Computed values

r2SCAN meta-GGA gives a (0001) slab of La2Pt6Zn (slab thickness of about 12 Å, indexed in the ordered cell, Pt atoms nearest the surface replaced with Ir) a mean density of states in a window of roughly ±0.2 eV centred on EF of 0.891 states/eV per atom. r2SCAN+rVV10 predicts that the (001) surface of Sc2Ge in P4/nmm (14.8 Å film) has a mean density of states in a window of roughly ±0.2 eV centred on EF of 0.521 states/eV per atom. HISS+SOC predicts that an ultrathin sheet of PdTeO3 in P21/m (1L nanosheet) has a calculated smallest valence-to-conduction band gap at the same k-point of 4.040 eV and an orientationally averaged effective hole mass (harmonic average) of 1.510 m0. DFT (PBEsol) predicts that Cs2K2Na4Te3Se in Pm has a ΔEf of -1.00 eV atom⁻¹. WC predicts that Mn_Si in beta-moly disilicide (1 out of 18) (remark: doubtful: it includes the strain energy of another functional's geometry) has an energy of substitution of 1.20 eV. HSE06 hybrid DFT predicts that the (010) face of SrCa5Se6 in C2/m (6.3 Å thick film) has a calculated smallest valence-to-conduction band gap at the same k-point of 1.872 eV. PET-OMat-S (machine-learned potential) gives YNiCuSi2 in I-4m2 a ΔEf of -0.73 eV atom⁻¹. HSE06 hybrid DFT predicts that V_Ag^0 in Ba2MgAg2 in P4/mbm (30-site supercell) has a mean density of states in a window of roughly ±0.4 eV centred on EF of 0.669 states/eV per atom. PET-OMat-S (machine-learned potential) predicts that the (11-20) face of LaYAsSb in R3m (4.3 Å thick film) has a surface formation energy of 0.83 J/m^2. HSE06 hybrid DFT gives Ba2ZnNAs in P21/m a calculated maximum gap around the Fermi energy of 1.339 eV and a calculated ε(lowest unoccupied) − ε(highest occupied) of 1.339 eV. DFT (PBEsol) predicts that SrScAgSSe2 in Cmcm has a calculated maximum gap around the Fermi energy of 0.875 eV and a calculated ε(lowest unoccupied) − ε(highest occupied) of 0.875 eV. HSE06 hybrid DFT predicts that H_i^0 in BaAu2GaAl in I-4m2 (25-site supercell) has a mean density of states in a window of roughly ±0.4 eV centred on EF of 0.408 states/eV per atom.